Calculated properties

At the r2SCAN+rVV10 level, the 197Au Mössbauer spectrum of RbAuPaSe3 (space group Cmcm) shows an Au quadrupole splitting of -1.09 mm/s, a principal EFG component V_zz at the Au site of -10.2 ×10²¹ V/m² and a (V_xx − V_yy)/V_zz at the Au site of 0.21.
At the r²SCAN level, the 193Ir Mössbauer spectrum of Sr2IrAu3Sn4 (space group P-4m2) shows an Ir quadrupole splitting of -0.49 mm/s, a principal EFG component V_zz at the Ir site of -3.15 ×10²¹ V/m² and a (V_xx − V_yy)/V_zz at the Ir site of 0.00.
According to r²SCAN, the 193Ir nuclear gamma resonance (NGR) spectrum of IrGa2 (space group Pnma) has an Ir quadrupole splitting of -2.64 mm/s, a principal EFG component V_zz at the Ir site of -17.1 ×10²¹ V/m² and a (V_xx − V_yy)/V_zz at the Ir site of 0.09.
According to r²SCAN, the 193Ir Mössbauer spectrum of YIrGa4 (space group Pmma) has an Ir quadrupole splitting of -1.36 mm/s, a principal EFG component V_zz at the Ir site of -8.64 ×10²¹ V/m² and a (V_xx − V_yy)/V_zz at the Ir site of 0.34.